{"compound": "Cr4NiGaC2", "space_group": "P-6m2", "system": "+1.5% uniaxial strain along [11-20]", "method": "DFT-PBEsol", "R(589 nm) [%]": 60.66, "index of refraction at 589 nm": 3.284, "index of refraction at 193 nm": 1.615, "k (193 nm)": 2.860}